DFT results

K6SrO4 (space group P6_3mc) | DFT-r2SCAN | energy separation between the two highest valence bands: 0.00 eV
NaSr2InCl6 (space group R3) | r²SCAN+rVV10 | energy separation between the two highest valence bands: 1.69 eV
K2PtTe2 (space group Immm) | r²SCAN+rVV10 | energy separation between the two highest valence bands: 0.86 eV
KAs (space group P212121) | r²SCAN+rVV10 | energy separation between the two highest valence bands: 0.02 eV
Ba2InSe4 (space group P-1) | r²SCAN+rVV10 | energy separation between the two highest valence bands: 0.00 eV
C11H15Cl2NO6 (space group P-1) | r²SCAN+rVV10 | energy separation between the two highest valence bands: 0.05 eV
Tb5C2Br9 (space group P2_1/c) | r²SCAN+rVV10 | energy separation between the two highest valence bands: 0.00 eV
CsZn2InCl8 (space group R-3) | r²SCAN+rVV10 | energy separation between the two highest valence bands: 0.00 eV
SO2ClF (space group Pca2_1) | r²SCAN+rVV10 | energy separation between the two highest valence bands: 0.00 eV
Cs3BS3 (space group P2_1/c) | r²SCAN+rVV10 | energy separation between the two highest valence bands: 0.00 eV
LaSb5O12 (space group R-3m) | DFT-r2SCAN | energy separation between the two highest valence bands: 0.06 eV
BaCaYSbO6 (space group F-43m) | DFT-r2SCAN | energy separation between the two highest valence bands: 0.00 eV
Ca2MgBi2 (space group Cmc2_1) | r²SCAN+rVV10 | energy separation between the two highest valence bands: 0.13 eV
BaAg2TiSe3S (space group P1) | r²SCAN+rVV10 | energy separation between the two highest valence bands: 1.09 eV
Na2BaNb2O7 (space group Imm2) | DFT-r2SCAN | energy separation between the two highest valence bands: 0.33 eV
Sr4O3F2 (space group C2/m) | DFT-r2SCAN | energy separation between the two highest valence bands: 0.01 eV